With DFT (LDA), we obtain for TiO2 (anatase, 16 f.u.) with 1 of the Ti sites occupied by Be and 1 of the O sites vacant (lowest-energy config. found, stress σ = 0, s.g. P1, ideal anatase axes a ≤ b) (remark: the same calculation in r2SCAN+rVV10 missed its lab check; the cell is polar, so this may be a frozen ferroelectric's response) a fraction of the b-axis ionic permittivity due to the soft mode of 0.28 and a soft-mode dielectric strength normalised to the sum over all polar phonons (E ∥ c) of 0.11.
With r2SCAN+rVV10, we obtain for B1 MgO with 2 substitutional Be on the Mg sublattice per 16-formula-unit supercell (epitaxial (111) film, in-plane biaxial strain of +1%, single quasirandom supercell with P1 symmetry, a ≤ b ≤ c in pseudocubic notation) (remark: this method missed its lab check; r2SCAN+rVV10 missed a lab check of how strain shifts anatase's soft mode) a fraction of the b-axis ionic permittivity due to the soft mode of 0.20.